We ran HSE06-D3(BJ)//r2SCAN+rVV10 on bis(ethylcyclopentadienyl)ruthenium adsorbed on a full inhibitor layer of (dimethylamino)trimethylsilane (bound by SiMe3(NMe2) → SiC3H9* + C2H6N*; 0.8 per nm²) on bare amorphous HfO2 (1.19 nm² cell) (remark: not checked against measurements; one patch of a glass that a learned potential made) and found that its adsorption energy for molecular (undissociated) adsorption, negative if favourable is -1.35 eV.

We ran optB88-vdW//r2SCAN+rVV10 on Mo(CO)6 adsorbed on a full inhibitor layer of 1,3-dimethylimidazol-2-ylidene (bound by IMe → C5H7N2* + ½ H2; 3.4 per nm²) on bare TiN(100) (1.78 nm² cell) (remark: not checked against measurements; its electronic state is in doubt; the adsorbed precursor is ionized, so this holds only at about one per cell) and found that its adsorption energy for molecular (undissociated) adsorption, negative if favourable is -1.01 eV.

We ran rev-vdW-DF2//r2SCAN+rVV10 on HfCl4 adsorbed on a full inhibitor layer of butylsilane (bound by SiH3(nBu) → SiC4H11* + ½ H2; 4.7 per nm²) on bare W(110) (1.48 nm² cell) (remark: not checked against measurements) and found that its adsorption energy for molecular (undissociated) adsorption, negative if favourable is -0.31 eV.

When (cyclopentadienyl)tris(dimethylamido)hafnium adsorbed on a full inhibitor layer of butyltrihydroxysilane (bound by Si(nBu)(OH)3 → SiC4H11O3* + ½ H2; 5.1 per nm²), less one molecule per cell, on bare Ru(0001) (1.57 nm² cell) is calculated with r2SCAN+rVV10 (remark: not checked against measurements; the reference layer relaxed to a lower form), the adsorption energy for molecular (undissociated) adsorption, negative if favourable is -0.73 eV.

We ran optB88-vdW//r2SCAN+rVV10 on tetrakis(dimethylamido)molybdenum adsorbed on a full inhibitor layer of bis(dimethylamino)dimethylsilane (bound by SiMe2(NMe2)2 + H* → SiC4H12N* + C2H7N; 2.1 per nm²) on a-SiO2 with a surface OH coverage of 4.1 per nm² (1.45 nm² periodic slab model) (remark: not checked against measurements; one patch of a glass that a learned potential made; the slab has a lower form) and found that its adsorption energy for molecular (undissociated) adsorption, negative if favourable is -0.89 eV.

We ran ωB97M-V//r2SCAN+rVV10 on bis(ethylcyclopentadienyl)ruthenium adsorbed on a full inhibitor layer of pinacolborane (bound by HBpin + H* → BC6H12O2* + H2; 1.7 per nm²) on a-Si3N4 surface bearing 4.3 NH2 groups and 4.3 NH groups per nm² (1.16 nm² periodic slab model) (remark: not checked against measurements; one patch of a glass that a learned potential made; the slab has a lower form) and found that its adsorption energy for molecular (undissociated) adsorption, negative if favourable is -0.90 eV.

We ran rev-vdW-DF2//r2SCAN+rVV10 on H2O adsorbed on a full inhibitor layer of thiophene (bound by thiophene → C4H3S* + ½ H2; 4.7 per nm²) on clean Cu(111) (1.48 nm² periodic slab model) (remark: r2SCAN+rVV10 missed its lab check on layers' densities and losses; includes a rearrangement of the surface; the reference surface relaxed to a lower form) and found that its adsorption energy for molecular (undissociated) adsorption, negative if favourable is -0.23 eV.